{"compound": "germanium", "system": "monovacancy paired with a phosphorus substitutional (V_Ge–P_Ge), at the experimental lattice constants, 0 charge state, spin-1/2, near-Cs symmetry", "method": "HSE", "remark": "probably depends on the cell's size; sensitive to the k-mesh", "net spin on all the Ge atoms [electrons]": 0.99, "net spin on all the P atoms [electrons]": 0.01}
{"compound": "zincblende SiGe", "space_group": "F-43m", "system": "substitutional manganese impurity at the silicon site (Mn_Si), chemically ordered alloy, defect charge 0, spin state S = 3/2, approximate point group C3v", "method": "DD-PBE0 on HSE06 geometries", "remark": "may be spin-contaminated; sensitive to the k-mesh", "net spin on all the Ge atoms [electrons]": -0.70, "net spin on all the Mn atoms [electrons]": 3.97, "net spin on all the Si atoms [electrons]": -0.27}
{"compound": "rutile GeO2", "space_group": "P42/mnm", "system": "Tc on Ge's site, charge 0, spin 3/2, about D2h symmetry", "method": "DD-PBE0 on HSE06 geometries", "net spin on all the Ge atoms [electrons]": 0.05, "net spin on all the O atoms [electrons]": 0.57, "net spin on all the Tc atoms [electrons]": 2.38}
{"compound": "baddeleyite (zirconium dioxide)", "system": "substitutional silicon impurity at the zirconium site paired with a substitutional germanium impurity at the zirconium site (Si_Zr–Ge_Zr), -1 charge state, S = 1/2, symmetry close to C1", "method": "PBEsol on HSE06 geometries", "remark": "this charge is never the stable one", "net spin on all the Ge atoms [electrons]": 0.42, "net spin on all the O atoms [electrons]": 0.51, "net spin on all the Si atoms [electrons]": 0.00, "net spin on all the Zr atoms [electrons]": 0.06}
{"compound": "β-silicon nitride", "system": "silicon on the nitrogen site paired with a substitutional germanium impurity at the silicon site (Si_N–Ge_Si), charge state +2, total spin 1/2, N site with CN = 3 (avg. N–Si 1.74 Å), point group ≈ Cs", "method": "HSE", "net spin on all the Ge atoms [electrons]": 0.29, "net spin on all the N atoms [electrons]": 0.34, "net spin on all the Si atoms [electrons]": 0.37}